Crystal, Space group, Method, Volume per atom [Å³ per atom]
trigonal MgZn5Te6, #156, DFT-r2SCAN, 29.4